First-principles data

crystal; symmetry; theory; atomic volume [Å^3/atom]
Ti3WPd2; Cmmm, #65; HSE; 15.6
CuBiO2; C2/m, #12; SevenNet-l3i5 (machine-learned potential); 17.7